| Compound | Case | Functional | Remark | Result |
|---|---|---|---|---|
| polar orthorhombic (Pca21) Hf$_{0.5}$Zr$_{0.5}$O$_{2}$ with Sc on 12.5% of the cation sites and compensating vacancies on 3.12% of the O sites | film orientation (111), +2% biaxial strain, Hf$_{14}$Zr$_{14}$Sc$_{4}$O$_{62}$ simulation cell, one quasi-random structure | r²SCAN+rVV10 | the polar phase is strongly distorted | effective coordination number of Sc 5.9; mean bond length of Sc 2.138 Å; effective coordination number of Hf 6.5; mean bond length of Hf 2.131 Å; effective coordination number of Zr 6.4; mean bond length of Zr 2.146 Å |
| InGaZnO$_{4}$ with an amorphous structure | Ga atom (bonded to 4 O; 3.11 Å from the defect) at an O vacancy (charge +2; the missing O was bonded to 2 In and 1 Zn; nearest metals Zn at 2.1 Å, In at 2.2 Å, In at 2.4 Å, Ga at 3.1 Å and Ga at 3.4 Å) | HSE06 on r²SCAN geometries | such values missed their lab check; a learned potential made the glass | quadrupole coupling C_Q of ⁷¹Ga -13.2 MHz |